{"compound": "La₂Cu₃In", "space_group": "Fmmm, no. 69", "method": "DFT-r2SCAN", "resistivity–mean free path product along the worst axis [×10⁻¹⁶ Ω m²]": 26.1}
{"compound": "Y₂Cu₂Bi", "space_group": "P4/mbm, no. 127", "method": "DFT-r2SCAN", "resistivity–mean free path product along the worst axis [×10⁻¹⁶ Ω m²]": 41.9}
{"compound": "TiPd6Au2", "space_group": "Fmmm", "method": "DFT-r2SCAN", "resistivity–mean free path product along the worst axis [×10⁻¹⁶ Ω m²]": 15.6}
{"compound": "Li₃ScCd₄", "space_group": "P4/mmm, no. 123", "method": "DFT-r2SCAN", "resistivity–mean free path product along the worst axis [×10⁻¹⁶ Ω m²]": 13.0, "transport spin polarization [%]": -11}
{"compound": "Ti₆RhIr", "space_group": "Cmmm, no. 65", "method": "DFT-r2SCAN", "resistivity–mean free path product along the worst axis [×10⁻¹⁶ Ω m²]": 21.1}
{"compound": "Ce3Tl5", "space_group": "Cmcm", "method": "DFT-r2SCAN", "resistivity–mean free path product along the worst axis [×10⁻¹⁶ Ω m²]": 37.0}
{"compound": "ScTaPt₂", "space_group": "Amm2, no. 38", "method": "DFT-r2SCAN", "resistivity–mean free path product along the worst axis [×10⁻¹⁶ Ω m²]": 23.8}
{"compound": "Ca2Ga2Al", "space_group": "C2/m", "method": "DFT-r2SCAN", "resistivity–mean free path product along the worst axis [×10⁻¹⁶ Ω m²]": 49.5}
{"compound": "Pt₅AlSn", "space_group": "P4/mmm, no. 123", "method": "DFT-r2SCAN", "resistivity–mean free path product along the worst axis [×10⁻¹⁶ Ω m²]": 22.4}
{"compound": "TlSnAsTe₃", "space_group": "P2₁/m, no. 11", "method": "r²SCAN+rVV10", "resistivity–mean free path product along the worst axis [×10⁻¹⁶ Ω m²]": 248}
{"compound": "FeNi₂Au", "space_group": "Pmmm, no. 47", "method": "DFT-r2SCAN", "resistivity–mean free path product along the worst axis [×10⁻¹⁶ Ω m²]": 14.4, "transport spin polarization [%]": 66}
{"compound": "La₅AuSn₂", "space_group": "Pbam, no. 55", "method": "DFT-r2SCAN", "resistivity–mean free path product along the worst axis [×10⁻¹⁶ Ω m²]": 66.8}
{"compound": "SmCoSi", "space_group": "P4/nmm, no. 129", "method": "DFT-r2SCAN", "resistivity–mean free path product along the worst axis [×10⁻¹⁶ Ω m²]": 47.2}
{"compound": "La₂GaGe₃", "space_group": "Pmm2, no. 25", "method": "DFT-r2SCAN", "resistivity–mean free path product along the worst axis [×10⁻¹⁶ Ω m²]": 24.0}
{"compound": "LaY₄Au₅", "space_group": "P4/mmm, no. 123", "method": "DFT-r2SCAN", "resistivity–mean free path product along the worst axis [×10⁻¹⁶ Ω m²]": 26.4}
{"compound": "Ti₂TaZnC", "space_group": "P4/mmm, no. 123", "method": "DFT-r2SCAN", "resistivity–mean free path product along the worst axis [×10⁻¹⁶ Ω m²]": 15.7}
{"compound": "SrPdZnSn₂", "space_group": "P4/nmm, no. 129", "method": "DFT-r2SCAN", "resistivity–mean free path product along the worst axis [×10⁻¹⁶ Ω m²]": 29.4}
{"compound": "ZrTiRh", "space_group": "Imma", "method": "DFT-r2SCAN", "resistivity–mean free path product along the worst axis [×10⁻¹⁶ Ω m²]": 16.4}
{"compound": "MgCo2Sn2", "space_group": "Pmmn", "method": "DFT-r2SCAN", "resistivity–mean free path product along the worst axis [×10⁻¹⁶ Ω m²]": 32.1}
{"compound": "Ca₂PtAlO₆", "space_group": "P2₁/c, no. 14", "method": "DFT-r2SCAN", "resistivity–mean free path product along the worst axis [×10⁻¹⁶ Ω m²]": 31.7}
{"compound": "Sm2Ru3Ge5", "space_group": "Ibam", "method": "DFT-r2SCAN", "resistivity–mean free path product along the worst axis [×10⁻¹⁶ Ω m²]": 189}
{"compound": "SrYAu₂", "space_group": "P4/mmm, no. 123", "method": "DFT-r2SCAN", "resistivity–mean free path product along the worst axis [×10⁻¹⁶ Ω m²]": 12.7}
{"compound": "NiCuAuZn", "space_group": "Pmmm, no. 47", "method": "DFT-r2SCAN", "resistivity–mean free path product along the worst axis [×10⁻¹⁶ Ω m²]": 21.7}
{"compound": "Ca₅Au₁₂Al₂", "space_group": "C2/m, no. 12", "method": "DFT-r2SCAN", "resistivity–mean free path product along the worst axis [×10⁻¹⁶ Ω m²]": 44.9}